First-principles data

We ran hybrid DFT (HSE06) on C18H14F4N2O2 in P-1 and found that its calculated electronic band gap is 3.8 eV.
When Cs4U3Si4O17 in No. 8 is calculated with r2SCAN+U, the 3p orbital population per Si atom (occupied states) is 0.9, the mean energy of the filled silicon 3p states measured from the valence band edge is -6.25 eV, the 2p orbital population per O atom (occupied states) is 4.9 and the mean energy of the filled oxygen 2p states measured from the valence band edge is -4.44 eV.
We ran DFT (r2SCAN) on ruthenium-99 Mössbauer spectra of Sr3Ru4Ge4 in No. 217 and found that its Ru Mössbauer isomer shift with respect to ruthenium metal is -0.41 mm/s, its Ru quadrupole interaction eQV_zz is -0.28 mm/s, its EFG V_zz (Ru) is -3.67 ×10²¹ V/m² and its EFG asymmetry parameter η at the Ru site is 0.00.
We ran r2SCAN+rVV10 on CsEuS2 in No. 166 and found that its unscreened Drude ħω_p is 1.16 eV, its smallest principal Drude plasma energy ħω_p is 0.36 eV, its lowest bulk plasmon energy is 18.41 eV, its total solar absorptance of an opaque surface is 84 %, its fraction of daylight transmitted by a 10-nm-thick film is 85 % and its hyperbolic spectral bandwidth Δ(ħω) is 0.12 eV.
We ran hybrid DFT (HSE06) on Tl3AgCr4O14 in No. 15 and found that its calculated minimum direct energy gap is 2.86 eV, its calculated band-gap energy (incl. SOC) is 2.81 eV and its calculated minimum direct band gap with spin-orbit coupling is 2.82 eV.
We ran DFT (r2SCAN) on HfCo5 in P6/mmm and found that its ρλ product along the least favorable axis is 11.0 ×10⁻¹⁶ Ω m² and its transport spin polarisation is 48 %.
We ran DFT (r2SCAN) on Ca2ZrPt3Ge4 in P-4m2 and found that its B_0 is 111 GPa.
When Zr3Pd4In2 in No. 164 is calculated with DFT (r2SCAN), the first-neighbor distance r(Pd–In) is 2.74 Å and the first-neighbor distance r(Zr–Pd) is 2.77 Å.